{"formula": "Al₆Fe₆Zr", "sg": "#71", "xc": "DFT (r2SCAN)", "energy of formation [eV/atom]": -0.3}
{"formula": "LiMgPtAl", "sg": "F-43m", "case": "(210) surface", "xc": "DFT (r2SCAN)", "work function [eV]": 3.7}